DFT results

LDA run on Hf2S3Te (#156), point defect O_i⁰, periodic cell with 24 atoms (remark: doubtful: the average over energy may be far from the value at the Fermi level itself, and can even change the other way) finished: density of states N(E) averaged over approximately EF ± 0.4 eV = 0.184 states/eV per atom